DFT results

Compound; Method; Result
P hopping along Si⁰-Si²⁺-O at a Si(111)/SiO2 interface, model A (entry 20: Si-Si 2.39 Å, Si-O-Si 135°) at -7.0% strain with charge -5; HSE06 (CP2K, on a learned potential's structure); "E_f (relative to the atom in c-Si and the same-charge host) 1.31 eV; energy after the jump minus energy before 2.58 eV"
B hopping along Sn(for Si⁰)-Ge(for Si³⁺)-O at a Si(110)/SiO2 interface, model A (entry 1: Si-Si 2.33 Å, Si-O-Si 125°); PET-MAD (a learned potential); "energy after the jump minus energy before -1.85 eV; migration barrier Em 0.82 eV"
one oxygen atom moving along the Si⁰–Si⁺¹–O pathway (entry 21, with a 2.38 Å Si–Si bond and a 127° Si–O–Si angle) at the model E interface between (111) silicon and SiO₂ at -1.5% strain and charge +1; HSE06 (VASP, on a learned potential's structure); "energy after the jump minus energy before 5.28 eV; migration barrier Em 5.28 eV"
single boron migration step along Si(2+)-O-Si(3+) at the interface between (001) Si and SiO₂ with -1.2% applied strain (model B, across site 19, bridge angle 148°); PET-MAD (a learned potential); "formation energy (reference: atom in c-Si) 2.60 eV; energy after the jump minus energy before 0.528 eV"
O diffusion in amorphous SiO₂ under +2.0% strain via the Ge–SiH₂–Si⁴⁺ path, with Ge substituted for Si⁴⁺ and SiH₂ for O (model C, hop across site 48, ∠Si–O–Si = 166°); HSE06; "formation energy (reference: atom in c-Si) -0.0335 eV; energy after the jump minus energy before -0.680 eV"
As_Si at the a-Ti₀.₅₀Si₀.₅₀/Si contact (plane 2, site 1, 4 Si neighbours, sample 21); a tunnelling model on r2SCAN (our DFT code, unrelaxed); log base 10 of the area-specific contact resistance in Ω cm² -9.42
Se hopping along Si⁴⁺-N(for O)-Ge(for Si⁴⁺) in amorphous SiO2, model B (across 2: Si-O-Si 117°); HSE06; "energy after the jump minus energy before -0.476 eV; migration barrier Em 0.323 eV"
the reaction of HF with F2(H3SiO)Si-OCF3; OrbMol (a learned potential, on PBE0 structures); "activation energy Ea 1.009 eV; ΔE -0.413 eV"
O hopping along Si³⁺-BH(for O)-Ge(for Si⁴⁺) at a Si(110)/SiO2 interface, model D (across 32: Si-O-Si 178°); PET-MAD (a learned potential); "formation energy (reference: atom in c-Si) -1.43 eV; energy after the jump minus energy before 1.31 eV"
In for Si in plane 4 (site 1, with 4 Si as neighbours) at a contact of amorphous Pt0.50Si0.50 on Si, sample 1; HSE06 + spin-orbit coupling; "impurity segregation energy from the bulk -0.253 eV; electron barrier height shift -0.0111 eV"
Σ17(410) boundary in copper with one O atom inserted in cavity 1 and another in cavity 2; PET-MAD (a learned potential, grain ang: 16, relaxed ang: 12); "average segregation energy per defect -1.15 eV; grain boundary energy (GBE) -0.442 J/m²; GB excess volume 0.783 Å"
Cu Σ11(113) grain boundary with H at interstitial site 1 and B substituted at the loose site; PET-MAD (a learned potential); "average segregation energy per defect -0.409 eV; grain boundary energy (GBE) -0.895 J/m²; GB excess volume 1.22 Å"
Pb atom migrating along Si(0)–Si(II)–O in Si(001)–SiO₂ interface model A (entry 3, 2.40 Å Si–Si bond, 126° Si–O–Si angle) strained by +5.0%; PET-MAD (a learned potential); "energy after the jump minus energy before -1.24 eV; migration barrier Em 0.0903 eV"
O* on strained Os(0001) (ε = +5%); the mean of r2SCAN and BEEF-vdW; "oxygen adsorption energy (θ = 1/4 ML) -2.86 eV; oxygen adsorption energy for the coverage step from 1/4 to 1/2 ML -2.23 eV; incremental adsorption energy of O from 1/2 to 1 ML coverage -1.81 eV; adsorption-induced work-function shift ΔΦ at θ = 1/4 ML 0.00 eV; surface-normal vibrational wavenumber of O at 1/4 ML 441 cm-1; energy change on swapping the surface and subsurface layers under oxygen 0.00 eV per atom"
Σ5(310) grain boundary in Cu, second form, with its tight atom taken out, in a 2-fold cell; PET-MAD (a learned potential); "average segregation energy per defect -1.88 eV; grain boundary energy (GBE) 1.01 J/m²; GB excess volume 0.219 Å"
second variant of the Σ13(320) tungsten grain boundary with boron occupying interstitial position 1; PET-MAD (a learned potential); "average segregation energy per defect -3.94 eV; GB excess volume 0.369 Å"
a Σ9(221) grain boundary in Ir with P in hole 2; PET-MAD (a learned potential); "average segregation energy per defect -1.16 eV; grain boundary energy (GBE) 0.331 J/m²; GB excess volume 0.796 Å"
Sn substituting for Si on the film side of the interface between Si and amorphous Ti₀.₆₂Si₀.₃₈ (sample 1, site 8, coordinated by 6 Ti and 2 Si); PET-MAD (a learned potential, unrelaxed); impurity segregation energy from the bulk 0.607 eV
P substituting for Si in atomic plane 3 of the interface between amorphous Ti₀.₅₀(Si,Ge)0.50 and Si₀.₅Ge₀.₅ (site 1, coordinated by 2 Ge and 2 Si, sample 1); r²SCAN; "dopant-induced volume change -0.224 Å³; residual energy after dopant removal 0.0011 eV; unsigned residual change in volume following dopant removal 0.47 Å³"
O₂ on 1/2 ML O/W(110); r2SCAN (VASP); "dissociation barrier of O₂ 0.00 eV; dissociative adsorption energy of O₂ -7.48 eV; work function prior to adsorption of O₂ 5.22 eV"
(101̄4) Ru GB with S solute occupying the substitutional site with less free volume; r²SCAN; "average segregation energy per defect -2.18 eV; grain boundary energy (GBE) 0.576 J/m²; GB excess volume 0.512 Å; specific resistance 0.7053 fΩ m²"
O₂ on the (111) face of platinum with 3/8 of a monolayer of O adatoms at sites away from the pair; PET-MAD (a learned potential); "dissociation barrier of O₂ 0.00 eV; dissociative adsorption energy of O₂ -2.23 eV"
B substituting for Si on the film side of the interface between Si and amorphous Ti₀.₅₀Si₀.₅₀ (sample 8, site 9, coordinated by 6 Ti and 2 Si); a tunnelling model on r2SCAN (VASP, relaxed); log base 10 of the area-specific contact resistance in Ω cm² -9.00
O₂ on 1/4 ML O/Co(0001); PET-MAD (a learned potential); "dissociation barrier of O₂ 0.00 eV; dissociative adsorption energy of O₂ -6.49 eV"
Σ27(115) grain boundary in Cu with S for its tight atom, in a 2-fold cell; PET-MAD (a learned potential); "average segregation energy per defect -0.264 eV; GB excess volume 0.586 Å"
second structure of the Σ13(510) grain boundary in Mo with substitutional S at both the loose site and the tight site; PET-MAD (a learned potential); "average segregation energy per defect -2.46 eV; GB excess volume 0.665 Å"
Σ27(552) boundary in molybdenum; PET-MAD (a learned potential); GB excess volume 0.240 Å
wide sample 9 of the a-Ti₀.₅₀(Si,Ge)0.50/Si₀.₅Ge₀.₅ junction with the Se-on-Si defect at film site 15 (coordination shell: 5 Ti + 2 Ge); r2SCAN (VASP, relaxed); "impurity segregation energy from the bulk -2.37 eV; electron barrier height shift -0.0323 eV; dopant-induced volume change 4.86 Å³"
S substituted for Ge in an amorphous Ti₀.₅₀(Si,Ge)0.50 contact layer on Si₀.₅Ge₀.₅ (wide sample 7, site 13, 3 Ti and 4 Ge neighbors); PET-MAD (a learned potential, unrelaxed); impurity segregation energy from the bulk -1.33 eV
N hopping along S(for O)-Al(for Si⁴⁺)-O at a Si(110)/SiO2 interface, model A (around 29: Si-O-Si 143° and 157°) at -1.2% strain; r2SCAN (VASP, on a learned potential's structure, mesh: 2); "formation energy (reference: atom in c-Si) 0.942 eV; energy after the jump minus energy before 2.82 eV"
vacancy-containing Ru (101̄4) grain boundary (large-volume Ru site vacant); PET-MAD (a learned potential); "average segregation energy per defect -0.203 eV; grain boundary energy (GBE) 2.72 J/m²; GB excess volume 0.686 Å"
P_Si at the a-Co₀.₅₀Si₀.₅₀/Si contact (plane 4, site 1, 4 Si neighbours, sample 2); r2SCAN (VASP, relaxed, k points: 4); "impurity segregation energy from the bulk -0.847 eV; electron barrier height shift -0.802 eV; dopant-induced volume change -2.33 Å³"